[PBE0-D3(BJ)//ωB97X-D3(BJ)] gas-phase electron-impact dissociative ionization e + BHCl → BCl⁺ + H + 2e (remark: not checked against measurements): E_th (thermochemical, 0 K) = 12.58 eV
[one-shot HSE06 on r2SCAN+rVV10 orbitals and geometries] free-standing (101) slab of tetragonal (P42/nmc) ZrO₂ with 2 cation layers, indexing cell 3.6 Å × 3.6 Å × 5.2 Å, H₂O uptake of 4 per 45 Å² per side (remark: not checked against measurements): E_form from bulk monoclinic P21/c and free molecular H₂O at 0 K = -51.5 meV per cation, parent bulk phase energy with the monoclinic (P21/c) bulk set to zero = 96.6 meV per cation
[r2SCAN+rVV10] TiF₄/Ge(100)-p(2×2), clean surface with buckled dimers, undissociated, 0.78 molecules/nm²: shortest Ti-Ge bond length between adsorbate and surface = 2.78 Å, shortest F-Ge bond length between adsorbate and surface = 2.05 Å, largest adsorption-induced change in Ti-F bond length = 0.199 Å
[DFT (PBEsol)] SiO₂(101) (α-cristobalite, 4.9 single silanols/nm²), band of the Si-H stretch of SiH3 bonded to O (3 modes per cell) at the reacting site after the step O-H* + SiH3(NiPr2) → O-SiH3* + HNiPr2, cell area 1.6 nm² (remark: not checked against measurements; the product may have lower forms): per-cell infrared absorption intensity for light polarized normal to the surface = 40 km/mol
[rev-vdW-DF2] SiF₃* ⟶ SiF₂* + F* at the Si-terminated (011) facet of PtSi (lattice constants b < a < c) (remark: this method missed its lab check): reaction barrier measured from the adsorbed reactant = 0.64 eV
[a collision-limit estimate on ωB97M(2)//PBE0-D3(BJ)] the gas-phase reaction AlH3(NH2Me) → AlH3 + MeNH2 (remark: not checked against measurements): upper limit of log10 k∞ (k∞ in s⁻¹) at 200 °C = 3.2, upper limit of log10 k∞ (k∞ in s⁻¹) at 300 °C = 5.6, upper limit of log10 k∞ (k∞ in s⁻¹) at 400 °C = 7.3
[r2SCAN meta-GGA] amorphous In-Zn oxide (In:Zn = 2:1), O vacancy (charge +1; the missing O was bonded to 3 In; nearest metals In at 1.8 Å, In at 2.3 Å, In at 3.4 Å, In at 3.6 Å and In at 3.7 Å) (remark: not checked against measurements; a learned potential made the glass; it may ionize in a larger cell; this form is never the stable one in HSE06): second-moment width √M_2 of the full In, Ga and H ESR hyperfine envelope = 367.2 mT, standard deviation σ of the entire In, Ga and H hyperfine pattern in ESR after removing the nucleus with the largest contribution = 69.7 mT, effective fraction of the ~170-atom cell over which the spin is delocalised (participation ratio) = 0.055
[rev-vdW-DF2] 3-atom Rh cluster on single-layer hexagonal BN, lowest-energy isomer identified, without surface reaction (remark: the same calculation in r2SCAN+rVV10 missed its lab check): energy per atom to break the cluster up completely into isolated adatoms on the surface = 1.39 eV, energy to remove one atom from the cluster as an isolated adatom = 2.33 eV, E_form per atom (vs. bulk metal) = 3.36 eV, E_b = (E_slab + n E_atom − E_cluster/slab)/n = 2.75 eV
[HISS] interstitial F in amorphous InGaZnO4 (cooled at 270 K/ps), Fermi level at the conduction band minimum, against ½F2 (remark: a learned potential made the glass; not checked against measurements): standard deviation of the site-dependent formation energy for the charge state q = -1 = 0.34 eV
[RPBE//rev-vdW-DF2] dissociation of Al(acac)I2* into Al(acac)I* and I* on Al/Rh-terminated RhAl(110), acac: acetylacetonate (remark: an adsorbate has partly split; the barrier may be too low, as DFT didn't follow the whole path): reaction barrier measured from the adsorbed reactant = 0.03 eV
[RPBE//r2SCAN+rVV10] NiF₂ bulk phase [P42/mnm], etch reaction NiF2(s) + CH4(g) → NiF(CH3)(g) + HF(g) (remark: only r2SCAN+rVV10 has a lab check's verdict): overall ΔE per removed atom = 2.81 eV
[ωB97X-D3(BJ)] reactant-side complex (gas-phase ligand exchange, AlF₃ + SiCl₄ → AlClF₂ + SiCl₃F), spin multiplicity 1: Al–F distance (bond broken in the reaction) = 1.65 Å, Mayer bond order for the aluminum–fluorine bond that undergoes cleavage in the reaction = 1.06, Si–Cl distance (bond broken in the reaction) = 2.09 Å, Mayer bond order for the silicon–chlorine bond that undergoes cleavage in the reaction = 1.00, Al-Cl bond distance (bond that forms during the reaction) = 2.44 Å, MBO(Al–Cl) for the bond formed during the reaction = 0.41